DFT results

SbNbC₂, freestanding sheet, 180°-twisted bilayer, Sb-on-Sb stacking by PBE+D3(BJ) (remark: doubtful) → IP 5.6 eV
cadmium chloride, freestanding sheet, 180°-twisted bilayer, Cl-on-Cl stacking by MS2 → IP 8.3 eV
MoSeTe, sheet, two layers, parallel, Se over Te by PBE+D3(BJ) (remark: doubtful) → IP 4.2 eV
tungsten dioxide, freestanding sheet, 180°-twisted bilayer, O-on-O stacking by GGA-PBE → IP 6.3 eV
MoS2, sheet, two layers, parallel, S over a hollow by PBE+D3(BJ) (remark: doubtful) → IP 5.4 eV
MoSTe, freestanding sheet by PBE+D3(BJ) (remark: doubtful) → IP 4.5 eV
cadmium iodide, freestanding sheet, parallel bilayer, I-on-I stacking by DFT-LDA → IP 6.3 eV
InS, sheet, two layers, parallel, S over In by PBE+D3(BJ) → IP 6.1 eV
SnBiSbS4, sheet by GGA-PBE (remark: doubtful) → IP 5.8 eV
gallium(II) sulfide, freestanding sheet, parallel bilayer, S-on-S stacking by revPBE+D3(BJ) → IP 5.8 eV
SnSSe, freestanding sheet, 180°-twisted bilayer, Se-on-Se stacking by PBE+D3(BJ) (remark: doubtful) → IP 6.4 eV
WSeTe, sheet, two layers, turned 180°, Te over a hollow by vdW-DF (remark: doubtful) → IP 5.6 eV
Bi2S3, sheet, two layers, parallel, S over Bi by rev-vdW-DF2 → IP 6.4 eV
InGaTe2, sheet, two layers, turned 180°, Te over Te by SCAN (remark: doubtful) → IP 5.4 eV
SnS2, sheet by r2SCAN meta-GGA → IP 7.1 eV
BiSbSTe₂, freestanding sheet, 180°-twisted bilayer, Te-on-Te stacking by r2SCAN+rVV10 (remark: doubtful) → IP 6.2 eV
zirconium disulfide, freestanding sheet by DFT-LDA → IP 6.5 eV
Bi₂SeTe₂, freestanding sheet, 180°-twisted bilayer, Te-on-Te stacking by r2SCAN meta-GGA → IP 5.4 eV
InGaS₂, freestanding sheet by PBEsol+D3(BJ) (remark: doubtful) → IP 6.4 eV
Y2Te2Se, sheet, two layers, parallel, Te over Te by revPBE+D3(BJ)-ATM → IP 5.6 eV
indium monoselenide, freestanding sheet, parallel bilayer, Se-on-Se stacking by optB86b-vdW → IP 5.9 eV
Sb₂Se₂Te, freestanding sheet, two monolayers stacked with a 180° twist, selenium above tellurium by PBE+D3 (remark: doubtful) → IP 4.3 eV
bismuth telluride, freestanding sheet by r2SCAN+D3(BJ) → IP 5.6 eV
molybdenum diselenide, freestanding sheet, two monolayers stacked with a 180° twist, selenium above molybdenum by GGA-PBE → IP 5.1 eV